Simulation summary

Ni6MoSi6 in P6/mmm / PBE / formation energy -0.47 eV per atom
Sc2Cu2S3Se in No. 5 / PBE0 / calculated band gap 2.85 eV
Al2NiTa in No. 225 / MACE-MPA-0 (machine-learned potential) / bulk modulus 151 GPa
ZrLu3N4 in No. 221 / PBEsol (remark: doubtful) / density of states within about 0.2 eV of the Fermi level 0.128 states/eV per atom
HfN in No. 194, at 10 gigapascals / PBE (remark: without LO-TO splitting) / highest zone-center phonon frequency 681 cm⁻¹
VZrN2 in No. 187 / PBE / density 6.828 g/cm³ / mean distance to the nearest neighbour 2.150 Å / lattice constant a 2.982 Å / lattice constant c 5.376 Å / mean distance from the V site to its 6 nearest neighbours 2.115 Å
AlZnLa6C2 in No. 123 / PBE / calculated band gap 0.00 eV
NbTaNa2O6 in No. 146 / RPBE (remark: doubtful) / hole mass (harmonic mean over directions) 2.498 m_e
Co3Fe in No. 221 / LDA / net magnetic moment 1.27 μB per atom
Pt2GeSi in P4/mmm, at 8 GPa / PBE / lattice constant a 2.975 Å / lattice constant c 6.751 Å / density 13.64 g/cm³ / mean distance to the nearest neighbour 2.624 Å
MoWO6 in No. 74, uniaxially strained by +3.6% along [001], zero transverse strain / LDA / energy relative to the unstrained cell 8.586 meV/atom / uniaxial stress, positive in tension 5.558 GPa
SnSi5C2Ge4 in Cm, +2.4% uniaxial strain along [100] / PET-MAD-S 1.6 (machine-learned potential) / volume 18.3 Å³ per atom